Simulation summary

Q: What does transition-state theory on PBEsol with r²SCAN+rVV10's prefactor give for a single Zr adatom at a close-packed step on the Cu(100) surface (remark: the same calculation in r2SCAN+rVV10 missed its lab check on barriers; the adatom is metastable, as it's lower once it enters or rearranges the surface; the prefactor is assumed, and may be tenfold off)?
A: The step-edge exchange rate per path for adatom descent at 25 °C is 3e+08 s⁻¹, the step-edge exchange rate per path for adatom descent at 100 °C is 1.9e+09 s⁻¹, the step-edge exchange rate per path for adatom descent at 250 °C is 1.5e+10 s⁻¹ and the step-edge exchange rate per path for adatom descent at 400 °C is 4.9e+10 s⁻¹.

Q: What does transition-state theory on PBEsol give for a single Ni adatom at an A step (with a square microfacet) of Pt(111) (remark: the same calculation in r2SCAN+rVV10 missed its lab check on barriers; the prefactor is assumed, and may be tenfold off)?
A: The step-edge exchange rate per path for adatom descent at 25 °C is 80000 s⁻¹, the step-edge exchange rate per path for adatom descent at 100 °C is 2.7e+06 s⁻¹, the step-edge exchange rate per path for adatom descent at 250 °C is 1.4e+08 s⁻¹ and the step-edge exchange rate per path for adatom descent at 400 °C is 1.3e+09 s⁻¹.

Q: What does transition-state theory on r²SCAN+rVV10 give for a lone Co adatom on stepped Ag(111) at the B step (triangular microfacet) (remark: this method missed its lab check on barriers; the prefactor is assumed, and may be tenfold off)?
A: The step-edge exchange rate per path for adatom descent at 25 °C is 7.2e+10 s⁻¹.

Q: What does transition-state theory on r²SCAN+rVV10 give for one adsorbed Al atom at an A-type step (square microfacet) of Al(111) with an alternating Al–Mg step edge (remark: this method missed its lab check on barriers; the adatom is metastable, as it's lower once it enters or rearranges the surface; the added element's arrangement is assumed; the prefactor is assumed, and may be tenfold off)?
A: The step-edge exchange rate per path for adatom descent at 25 °C is 6.9e+10 s⁻¹ and the step-edge exchange rate per path for adatom descent at 100 °C is 1.5e+11 s⁻¹.

Q: What does transition-state theory on r²SCAN+rVV10 with PBEsol's prefactor give for a single Cr adatom at a B step (with a triangular microfacet) of Pd(111) (remark: this method missed its lab check on barriers; the adatom is metastable, as it's lower once it enters or rearranges the surface; the slab's magnetism may be an artefact; the prefactor is assumed, and may be tenfold off)?
A: The step-edge exchange rate per path for adatom descent at 25 °C is 5.1e+08 s⁻¹, the step-edge exchange rate per path for adatom descent at 100 °C is 2.8e+09 s⁻¹, the step-edge exchange rate per path for adatom descent at 250 °C is 1.9e+10 s⁻¹ and the step-edge exchange rate per path for adatom descent at 400 °C is 5.4e+10 s⁻¹.

Q: What does transition-state theory on RPBE with PBEsol's prefactor give for a single rhodium adatom at an A-type step, with its square microfacet, on Hf(0001) (remark: the same calculation in r2SCAN+rVV10 missed its lab check on barriers; the slab's magnetism may be an artefact; the prefactor is assumed, and may be tenfold off)?
A: The step-edge exchange rate per path for adatom descent at 25 °C is 0.00067 s⁻¹, the step-edge exchange rate per path for adatom descent at 100 °C is 0.95 s⁻¹, the step-edge exchange rate per path for adatom descent at 250 °C is 3700 s⁻¹ and the step-edge exchange rate per path for adatom descent at 400 °C is 360000 s⁻¹.